2H-MoTe2 (P63/mmc) with Se on 6.25% of the Te sites (1.6×10²¹ cm⁻³), bulk layered crystal, periodic array of neutral dopants, at the undoped r2SCAN+rVV10 lattice, no spin-orbit coupling
functional: TASK on r2SCAN+rVV10 geometries
remark: not checked against measurements; the conduction band edge is ill-defined
E(lowest split CBM level, doped) − E$_{CBM}$(undoped): -0.039 eV
lowest-sublevel spectral weight of the split conduction band minimum (CBM): 28 %
energy shift on doping of the second-lowest component of the split conduction band minimum: 0.052 eV
spectral weight of the second-lowest CBM-derived level: 69 %

A-La$_2$O$_3$, Mn on the La site (Mn$_\text{La}$), charge +2, spin 1, about C3v symmetry, nucleus: O with 6 La at 2.46 to 2.86 Å, 5.83 Å from the atom with the most spin, mean of 3 alike
functional: DD-PBE0 on HSE06 geometries
a$_{iso}$(¹⁷O): -0.42 MHz
anisotropic part b of the ¹⁷O hyperfine interaction (A∥ = a$_{iso}$ + 2b): -0.20 MHz
nuclear quadrupole coupling constant of ¹⁷O: 0.75 MHz
integrated spin magnetization in the atom's Voronoi volume: 0.002 electrons

the reactant complex of the gas-phase protolysis ReCl5 + (CH3)2NNH2 → Re(CH3N(CH3)NH)Cl4 + HCl, triplet
functional: ωB97X-D3(BJ)
ΔS(298 K, 1 bar) relative to separated reactants: -191.6 J/(mol K)
Hirshfeld group charge Q of the atoms originating from the first reactant: -0.61 e
integrated spin density on the atoms of reactant 1: 2.00

corundum (Al$_2$O$_3$), Cd on the Al site (Cd$_\text{Al}$), charge +1, spin 1, about C3 symmetry, nucleus: O with 4 Al at 1.86 to 1.98 Å, 2.6 Å from the atom with the most spin, mean of 3 alike
functional: DFT-HSE06
¹⁷O HFC principal value A$_{ii}$ (lowest in magnitude): 0.69 MHz
oxygen-17 hyperfine interaction tensor eigenvalue with the middle absolute value: 0.73 MHz
principal component of A(¹⁷O) with the largest absolute value: -8.65 MHz
core contribution to the ¹⁷O Fermi contact term: 2.55 MHz

bare CoSi2(111), ending in a Si-Co-Si trilayer, ordered monolayer of the amine C10H6F17N (R-NH2 → RNH2*, R = 1H,1H,2H,2H-perfluorodecyl), packing density 2.34 molecules/nm², 2 per supercell
functional: rev-vdW-DF2
remark: this kind of calculation missed its lab check; such tilts were far too large
mean polar angle of the tail axes w.r.t. the surface normal: 53.5 °

amorphous InGaZnO$_4$ surface with 6.9 OH groups per nm², band of the Al-O stretch of OH bonded to Al (mixed with the skeletal bend at Ga bonded to five O; the lower in wavenumber of 2 such; one mode per cell) at the reacting site after the step O-AlMe(OiPr)* + H2O → O-Al(OH)(OiPr)* + CH4 (earlier: AlMe2(OiPr) monomer binds at O-H and loses Me as CH4), cell covering 1.2 square nanometres
functional: rev-vdW-DF2
remark: not checked against measurements; one small patch, and a learned potential made the glass; the product may have lower forms
IR band intensity per simulation cell (electric field along the surface normal): 3.5 km/mol

reconstructed β-Si$_3$N$_4$(0001) without any termination, recoil ejection of Si from the surface, cell 1.50 nm², 0 K, Si lying 0.66 Å below the highest atom (3 Si-N bonds to the surface) recoiling with 19.74 eV at 25° from the outward normal, azimuth random and open, single trajectory
functional: r2SCAN molecular dynamics
potential energy gain after 44.63 fs: 11.41 eV
potential energy gain after 58.71 fs: 11.66 eV
potential energy gain after 76.83 fs: 12.60 eV
potential energy gain after 93.91 fs: 14.64 eV

single Nb adatom on the Ir(100) surface
functional: r2SCAN+rVV10
closest Ir separation at the diffusion saddle point (lowest-barrier hop): 2.29 Å
adatom height at the transition state of the easiest hop, relative to the clean surface's outermost atom: 1.82 Å
atoms-in-molecules (AIM) charge at the saddle point of the minimum-barrier hop: 1.17 e
magnitude of the adatom's Hirshfeld magnetic moment (spin only) at the easiest hop's transition state: 0.00 Bohr magnetons

gaseous MoH4
functional: ωB97X-D3(BJ)
electric dipole magnitude: 0.00 D

Ge atom at the Cu/Ta$_2$N coincidence interface with Cu(111) parallel to Ta-terminated trigonal Ta$_2$N(0001), 1 solute per 0.72 nm², 13:9 surface unit cell match, twist angle 13.9°, Ta$_2$N strain -1.2% and -1.2%
functional: RPBE
remark: the same calculation in r2SCAN missed its lab check; an idealized interface, with no sites tried inside the Ta2N; the conductor would break within itself first
effect of solute on work of separation, per solute atom, Rice-Wang (positive = cohesion-enhancing, negative = embrittling), Cu-side fracture surface carrying the solute: -0.34 eV

Si0.5Ge0.5(100), with OH on each dimer's Si and H on its Ge, on alternate sides of the row, N atom (in C8H25N4Zr; bonded to H, 2 C and Zr) of reacted Zr(NMe2)4 (turned into C8H25N4Zr (with H from the slab, on O)), coverage 0.82 per nm²
functional: r2SCAN ΔSCF on r2SCAN+rVV10 geometries
remark: not checked against measurements; one random arrangement of the alloy; other products may be lower
N 1s BE shift vs. N bonded to 2 C and Zr in TDMAZ vapor: 1.47 eV
initial-state term of the N 1s BE shift against N bonded to 2 C and Zr in tetrakis(dimethylamido)zirconium(IV) vapour: 1.88 eV
screening contribution to the N 1s binding-energy shift relative to N bonded to 2 C and Zr in tetrakis(dimethylamido)zirconium vapour: -0.41 eV

baddeleyite-type HfO$_2$, vacancy–C defect pair (Va$_\text{O}$–C$_\text{O}$), 4-fold Hf-coordinated O site (mean distance 2.20 Å) and 3-fold Hf-coordinated O site (mean distance 2.08 Å), total magnetic moment 1 μB for q = +1 and 0 μB for q = 0
functional: DFT-r2SCAN
remark: one charge is never the lowest (negative U)
offset ΔQ of the potential energy curve minima for charge states +1 and 0: 2.94 amu^½ Å
ΔR$_{max}$ between charge states +1 and 0: 0.11 Å

GaN, Ca on the Ga site (Ca$_\text{Ga}$), q = -1
functional: HSE06 (partly with r2SCAN force constants) + T-matrix
remark: not checked against measurements; the defect's scattering is probably a little low; a charged defect's resonance can depend on the cell's size
ν$_{res}$, lowest resonant scattering frequency of phonons, sharp or broad, from phase shifts: 4.1 THz

hydroxyl-covered wurtzite-type ZnO(0001) bearing 5.6 bridge-bonded OH groups per square nanometer, Cl atom (in ClH2Si; bonded to Si) of reacted SiH2Cl2 (split into ClH2Si (on O) and Cl (on Zn)), adsorbed at an areal density of 0.92/nm²
functional: HSE06 ΔSCF on r2SCAN+rVV10 geometries
remark: its lab check passed, but had no case like this; the slab has an unscreened polarization field; the slab's own field lowers the top's lines by roughly 0.2 eV against the substrate's; other products may be lower
binding energy E$_b$ of the chlorine 2p3/2 level with respect to the vacuum level of the surface without adsorbates (calibrated to one measured line): 203.13 eV

Ru (space group P6$_3$/mmc), shear plane (11$\bar{2}$0), shear direction [0001], remaining stresses zero
functional: DFT-r2SCAN
remark: past the first instability in r2SCAN
volume strain ε$_V$ under 14% applied shear strain: 1.2 %
volume strain ε$_V$ under 17.5% applied shear strain: 1.8 %
volume strain ε$_V$ under 19.2% applied shear strain: 2.0 %
volume strain ε$_V$ under 21% applied shear strain: 2.3 %

reaction Rh(acac)(cod)* → Rh(cyclo[CH2CH2CHCHCH2CHCHCH])(acac)* + H* on Rh(111) precovered with 23.5 B per nm², 1.57 nm² cell, acac: acetylacetonate, cod: 1,5-cyclooctadiene
functional: harmonic transition-state theory on r2SCAN+rVV10//rev-vdW-DF2
remark: the same calculation in rev-vdW-DF2 missed its lab check on clean surfaces' barriers; the surface itself rearranges; an adsorbed state may be short-lived; the layer has a lower arrangement that the search missed; the search may have missed a lower arrangement of the layer; the slab's lower magnetic state isn't used; may be too fast, as any rise to the separated fragments isn't counted
log10 k$_{fwd}$ (s⁻¹) at 200 °C: -5.7
log10 k$_{fwd}$ (s⁻¹) at 300 °C: -2.5
log10 k$_{fwd}$ (s⁻¹) at 400 °C: -0.1